Crystal  Space group  Case  Method  Result
ScPS4  P-1  2D form, 1L  HSE06+D3  ionization potential (IP) 7.20 eV
Ca4Mg5Sc  P4/mmm  -  MACE-MPA-0 (machine-learned potential)  incompressibility 28 GPa
HfTaB4(11-20) slab  P6/mmm  9.3 Å thin film  HSE12s+SOC  work function φ 4.94 eV
cubic antiperovskite Ca3SnO  -  Te_Sn, substitution level 1/7  HSE06  calculated widest band gap in the vicinity of the Fermi level 0.447 eV; calculated highest occupied to lowest unoccupied eigenvalue gap 0.000 eV